When Sc4ZrAg5(110) [P4/mmm] (4.7 Å thick) is calculated with r2SCAN, the electron work function is 3.62 eV.

We ran HSE06 on a film, in (10-11) orientation, of Y4Rh2Au (thickness ≈ 12 Å, indices referred to the ordered cell, Lu substituted for the outermost Y) and found that its electron work function is 3.06 eV.

We ran r2SCAN+D3(BJ) on TaAu(110) [P4/mmm] (12.2 Å thick) and found that its electron work function is 4.38 eV.

We ran HSEsol on UReB4(010) [Cmmm] (13.9 Å thick) and found that its electron work function is 3.18 eV.